Computed values

When Al1 Ba1 F5 in P2₁2₁2₁, orthorhombic (gap: HSE06, wavelength: 589, thickness: 500) is calculated with r2SCAN meta-GGA, the calculated EP at the smallest direct gap is 0.00 eV.
We ran r2SCAN meta-GGA on B4 Re1 Ta1 W2 in Pmm2, orthorhombic and found that its shear modulus G is 167 GPa and its modulus of elasticity is 431 GPa.